Calculated properties

Formula; System; Functional; Remark; Result
isolated Ni adatom on Ag(111) under 1.5% biaxial compressive strain; -; RPBE; the same calculation in r2SCAN+rVV10 missed its lab check on metal adatoms; adsorption energy relative to the free atom (negative = bound) -2.012 eV
the reaction Ir(MeCp)(chd)* + O* → Ir(MeCp)* + cyclo[CH(O)CHCH2CH2CHCH]* on Ir(111) precovered with 5.0 O per nm²; 1.61 nm² cell, chd: 1,3-cyclohexadiene; harmonic transition-state theory on optB88-vdW//rev-vdW-DF2; "the same calculation in rev-vdW-DF2 missed its lab check on clean surfaces' barriers; the path may rise further; only an estimate, as no saddle converged; may be too fast, as any rise to the separated fragments isn't counted"; "log10 k_fwd (s⁻¹ per site, unit coverages) at 200 °C 4.0; log10 k_fwd (s⁻¹ per site, unit coverages) at 300 °C 5.6; log10 k_fwd (s⁻¹ per site, unit coverages) at 400 °C 6.7"
bare β-Ga2O3(010); "surface Ga atom (bonded to 3 O, and to C of the adsorbate; 0.1 Å above the adsorbate-free surface's top heavy atom; one of 2 alike) beside reacted AlMe3 (split into C2H6Al (on Ga and O) and CH3 (on Ga)), coverage 0.73 per nm²"; r2SCAN on r2SCAN+rVV10 geometries; "the surface is metastable, as it has a lower form; other products may be lower"; "Q_Bader of Ga (ground state) 1.68 e; Bader charge of Ga with the core hole (hole charge included) 2.04 e; peak-to-peak variation of the initial-state gallium 2p3/2 shift among like atoms 0.08 eV"
amorphous indium gallium zinc oxide with an atomic ratio of In:Ga:Zn = 1:3:2; O atom (of those within 4 Å) whose 1s level changes most at an O vacancy (charge 0); LAK with a full core hole on r2SCAN geometries; "such values missed their lab check; a learned potential made the glass; some sites include a lasting rearrangement of the glass"; "O K-edge centroid scatter (1σ, 32 sites) 0.21 eV; spectral centroid E_c of the O K-edge absorption over 528–548 eV at 1 eV broadening, calibrated using the measured ZnO peak and averaged over the 10 sites with 2 Ga + 1 Zn coordination 538.69 eV; spectral centroid E_c of the O K-edge absorption over 528–548 eV at 1 eV broadening, calibrated using the measured ZnO peak and averaged over the 5 sites with 1 Ga + 3 Zn coordination 538.69 eV; O K-edge XAS centroid (528–548 eV, 1 eV broadening, calibrated to the measured ZnO peak, averaged over the 4 O sites bonded to 1 In, 2 Ga and 1 Zn) 538.54 eV; O K-edge XAS centroid (528–548 eV, 1 eV broadening, calibrated to the measured ZnO peak, averaged over the 3 O sites bonded to 1 In, 1 Ga and 1 Zn) 538.57 eV"